* Ge4 Si1 Sn1 (space group P3m1), neutral Ge-on-Si antisite defect, 24-atom supercell, referenced to the pure elements: r²SCAN defect formation enthalpy ΔH_f -0.13 eV
* Hf1 O8 Si2 Sn1 (space group P1): PBE cell volume per atom 19.4 Å3/atom
* Co1 Fe3 Ni1 Pd1 (space group Amm2): EAM (force field) Voigt–Reuss–Hill shear modulus 44.86 GPa, isotropic Young's modulus in the Voigt–Reuss–Hill (VRH) scheme 122.0 GPa
* InAlO3 (space group Cc), (010) surface, 12.1 Å film: PBE electron affinity χ 4.39 eV
* In6 P1 Sb5 (space group P-3m1): PBE formation energy from the elements 0.03 eV atom⁻¹
* TiSi2-type TiGe2, neutral Ti vacancy defect, 36-atom simulation cell: LDA avg. 1NN radial relaxation around the defect (+ outward, − inward) -0.042 Å, maximum host-atom displacement Δr_max 0.120 Å
* Nb1 O6 Sc1 Sr2 (space group P4/mmm): PBE cell volume per atom 13.6 Å3/atom
* D0a TaNi3(100) surface, 4.3 Å thick film: EAM (force field) E_surf 2.08 J/m²